{"formula": "AlGaScN3", "sg": "#107", "case": "Zn_Al defect, under -2% of biaxial strain in the (001) plane, 1 in 5", "xc": "PBEsol", "a [Å]": 2.987, "unit-cell parameter c [Å]": 13.02, "mean dopant–neighbour distance over the 6 closest atoms [Å]": 2.210, "atomic volume change ΔΩ/Ω0 [%]": 1.355}
{"formula": "MoTiN2", "sg": "#164", "case": "O_N defect, 1 in 18", "xc": "PBEsol", "a [Å]": 2.830, "unit-cell parameter c [Å]": 5.544, "mean dopant–neighbour distance over the 6 closest atoms [Å]": 2.180, "atomic volume change ΔΩ/Ω0 [%]": 0.044}